Computed values

formula; space group; method; lowest zone-centre optic mode frequency (negative when imaginary) [cm⁻¹]
monoclinic Al5PtCo2Ag2; No. 12; PET-OMat-S (machine-learned potential); 56.34
cubic WSnCu6Se8; No. 216; PET-OMAD-S (machine-learned potential); 42.21